Simulation summary

At the BLYP level, Co3Cu3Sb2 in P-4m2 shows a net magnetization of 0.3 μ_B/atom.
According to GGA-PBEsol, LaMnZn2 in P4/mmm (on the lattice of LaMnAu2) has a net magnetization of 0.8 μ_B/atom.
At the r2SCAN+rVV10 level, VMoS2Se2 in P-6m2 shows a net magnetization of 0.2 μ_B/atom.
At the WC level, Pd2CoMn in Pmmm (ε_[001] = -0.5%, uniaxial) shows a net magnetization of 1.6 μ_B/atom.
At the GGA-PBEsol level, FeCdSe2 in Cm (shear strain of +3% between the [001] and [010] directions) shows a net magnetization of 0.0 μ_B/atom.
According to GGA-PBE, TiKOSe in Pmm2 has a net magnetization of 0.2 μ_B/atom.
At the r2SCAN+rVV10 level, VW3S7Se in P3m1 shows a net magnetization of 0.1 μ_B/atom.
According to GGA-PBE, L11 NiCu in R-3m (at 3 GPa) (remark: doubtful) has a net magnetization of 0.1 μ_B/atom.
According to GGA-PBEsol, HoSb in Fm-3m has a net magnetization of 1.9 μ_B/atom.
At the r²SCAN level, SnCo3P4O16 in Pm shows a net magnetization of 0.1 μ_B/atom.
According to GGA-PBEsol, GaFe6As in P-6m2 (ferromagnetic) has a net magnetization of 1.6 μ_B/atom.
According to r²SCAN, FePt in R-3m has a net magnetization of 1.7 μ_B/atom. When FePt (L1_0, P4/mmm) is measured, the saturation moment per atom is 1.7 μB (approximate value, magnetometry).